{"compound": "P42/nmc HgI2(001) on top of I-42d CdSnAs2(110), fit 2", "method": "r2SCAN+rVV10 with HSE06 band edges", "valence-band edge of HgI2 above that of CdSnAs2 [eV]": -1.28, "conduction-band edge of HgI2 above that of CdSnAs2 [eV]": 0.300}